First-principles data

According to DFT-HSE06, a ruthenium interstitial in α-Al$_{2}$O$_{3}$ (charge +3, spin 1/2, about C1 symmetry, nucleus: O with 3 Al at 1.86 to 2.11 Å and 1 Ru at 1.93 Å, 1.93 Å from the atom with the most spin) has a ¹⁷O A-tensor eigenvalue of smallest magnitude of 4.94 MHz, an intermediate-magnitude principal value of the ¹⁷O hyperfine tensor of 6.67 MHz, a largest-magnitude principal value of the ¹⁷O hyperfine tensor of -26.4 MHz and a core-polarisation term of the isotropic ¹⁷O HFCC of 7.16 MHz.
According to DFT-HSE06, an extra F atom at the dangling bond of a C atom bound to three Si atoms in the vicinity of the SiO$_{2}$/4H-SiC(11$\bar{2}$0) interface (0.9 Å into the 4H-SiC from interface 2) (remark: one site in one model; shallow levels aren't counted; a lower structure may be missing; the passivant doesn't stay bonded at the defect; the defect moves or rebonds away from this site; its rebonding leaves an atom further out short of a bond; its depth differs with its charge) has a stable charge state at the VBM of 4H-SiC of 0.00 e and a stable charge state at the CBM of 4H-SiC of -2 e.
At the r2SCAN + harmonic transition-state theory level, phosphorus diffusing interstitially in tetragonal Al$_{3}$Ti in I4/mmm (on the way P takes a site of Al and pushes that atom out, in the fastest direction, along [001], under 1 bar each of PH3 and H2, as if the solution stayed dilute and no compound formed) (remark: not checked against measurements) shows a log10 permeability in atoms/(m·s) at 100 °C of -14.5, a log10 permeability in atoms/(m·s) at 400 °C of 2.6 and a log10 permeability in atoms/(m·s) at 800 °C of 10.6.
At the rev-vdW-DF2 level, Ni_Ti at the coincidence-site interface between C54 TiSi$_{2}$(001) and bilayer graphene (one solute atom per 0.59 nm², matched at 1:4 surface cells, rotated by 0.1°, graphene strained by -2.8% and -3.4%, with a the shortest axis and c the longest) (remark: the same calculation in r2SCAN missed its lab check; an idealized interface, with no sites tried inside the graphene; the fracture surfaces are metastable) shows a Rice-Wang strengthening energy per solute atom (positive = strengthening, negative = embrittling), solute remaining on the TiSi$_{2}$ surface of -0.62 eV.
At the DFT-r2SCAN level, Al on Hf's site next to S on O's site in monoclinic HfO2 in P21/c (charge +3, at a 3-fold site of O, C1 symmetry, local vibrational mode: the 2nd highest of 2, mainly a stretch of O-S) (remark: its lab check passed, but had no case like this; may lie within the host's longitudinal optical band) shows a harmonic vibrational frequency of 852 1/cm and a harmonic LVM frequency with the defect's S as S-34 instead of S-32 of 846 1/cm.
According to LDA on r2SCAN+rVV10 geometries, a shorted capacitor of tetragonal (P4mm) BaTiO3 (001) on SrO-ended SrRuO3(001) and under TiN(001) (17 cation planes thick, ending in TiO2, cubic perovskite SrRuO3 and rock-salt TiN strained to fit the film, abrupt single-domain model, polarized away from the top interface) (remark: the same calculation in HSE06 missed its lab check; the top electrode is strained by up to 6.1%; sensitive to the k-mesh; sensitive to spin; a band edge is near the Fermi level in r2SCAN+rVV10, so carriers may spill into the film; electrons in the film probably pin an interface's barrier) has an n-type Schottky barrier with polarisation pointing away from the interface of 0.01 eV, a Schottky barrier for electrons Φ$_{Bn}$ (P toward the contact) of -0.04 eV, an E$_{F}$ − E$_{V}$ at the interface that the polarisation points away from of 1.77 eV and a Φ$_{p}$ (P pointing toward the interface) of 1.82 eV.
At the DFT-r2SCAN level, an O atom (bonded to 3 In and 1 Ga; 3.68 Å from the defect) at an O vacancy holding one H (charge -1; as H on metal; the missing O was bonded to 3 In and 1 Zn; nearest metals Zn at 1.7 Å, In at 1.9 Å, In at 2.0 Å, In at 2.4 Å and Ga at 3.7 Å) in amorphous In-Ga-Zn-O (In:Ga:Zn = 2:1:1) (remark: not checked against measurements; a learned potential made the glass; it may ionize in a larger cell; metals trap two of the electrons, and in HSE06 such forms are almost never as stable as charge +1; without the cell's charged background, about 0.2 eV higher per unit of positive charge; with the core hole its sign may differ) shows an initial-state chemical shift of the O 1s binding energy from its mean in the defect-free film of -0.42 eV and a defect-induced initial-state shift in the O 1s binding energy of the same atom of -0.21 eV.
At the DFT-HSE06 level, antimony substituting for nitrogen in 2H-AlN (net spin 2 μB at charge +2 and 1 μB at charge +1) (remark: the spin is unsure) shows a trap level E$_{t}$ − E$_{v}$ (1+/2+) of 1.39 eV and a trap depth E$_{c}$ − E$_{t}$ (1+/2+) of 4.20 eV.